## hafnium(III) nitride (HfN), (11-20) surface slab, ≈8 Å thick, Hf → Mo substitution at the outermost Hf sites
HSE12 results
density of states within about 0.2 eV of the Fermi level: 0.294 states/eV per atom

## polonium (Po) (Pm-3m), (311) slab, t_film = 8.0 Å
hybrid DFT (HSE06) results
calculated band gap: 0.00 eV
lab value: bulk Po (Pm-3m): band gap = 0 eV (metallic, no gap)

## ZnV2O4 (R3m), neutral vanadium vacancy (4-fold site), relative to the pure elements, supercell of 28 atoms
DFT (PBEsol) results
formation energy: 1.35 eV

## W2Co (I4/mcm)
DFT (PBEsol) results
density of states within about 0.2 eV of the Fermi level: 0.855 states/eV per atom

## Y5Zr3N8 (R-3m), substitutional hafnium impurity at the zirconium site, site fraction 1/6
DFT (PBEsol) results
density of states within about 0.4 eV of the Fermi level: 0.205 states/eV per atom

## 1T-vanadium(IV) selenide (P-3m1)
HSE06+D3(BJ) results
density of states within about 0.4 eV of the Fermi level: 0.354 states/eV per atom
spin polarisation near the Fermi level: 78.01 %
largest spin moment on one atom: 1.277 μB

## ScRhAu2(100) surface (I4/mmm), t_film = 3.9 Å
DFT (r2SCAN) results
surface energy: 1.51 J/m2

## NiIn6 (P4/mmm)
DFT (r2SCAN) results
volume: 23.3 Å³/atom

## TiGeN2O (Cc), substitutional aluminum impurity at the germanium site, site fraction 1/6
DFT (r2SCAN) results
net spin moment of the cell: 1 μB
largest spin moment on one atom: 0.203 μB

## Pu2Ni2Sn (P4/mbm), (100) surface, 7.0 Å film
hybrid DFT (HSE06) results
remark: not the ground state
density of states within about 0.2 eV of the Fermi level: 0.426 states/eV per atom
spin polarisation near the Fermi level: 45.46 %
largest spin moment on one atom: 4.883 μB

## Ti3Cr3CN5 (P3m1)
r2SCAN+rVV10 results
remark: not the ground state
density of states within about 0.4 eV of the Fermi level: 0.369 states/eV per atom
spin polarisation near the Fermi level: 37.61 %
largest spin moment on one atom: 2.585 μB

## Cu3Sn(111) surface (Pm-3m), t_film = 11.0 Å
DFT (r2SCAN) results
remark: doubtful
density of states within about 0.2 eV of the Fermi level: 0.325 states/eV per atom

## AgCrTiS4 (I212121), neutral silver vacancy, relative to the pure elements, supercell of 28 atoms
DFT (r2SCAN) results
formation energy: 0.96 eV

## Na2In2SiS6 (Cc), Sb substituting for S (site 1 of 6), 1 in 24
DFT-LDA results
remark: doubtful: it includes the strain energy of another functional's geometry
substitution energy: 2.69 eV

## Mg4IrRhGe2 (P-6m2)
DFT (r2SCAN) results
density of states within about 0.2 eV of the Fermi level: 0.276 states/eV per atom

## Zr4VN4(110) surface (I4/m), t_film = 9.8 Å
rev-vdW-DF2 results
density of states within about 0.2 eV of the Fermi level: 0.464 states/eV per atom